With SevenNet-l3i5 (machine-learned potential), we obtain for CeZnMg (P63/mmc) a B_0 of 42 GPa.
Calculations on Ti2HfMoC4 (C2/m) (on the lattice of Ti2VMoC4) with r²SCAN yield a B_0 of 387 GPa.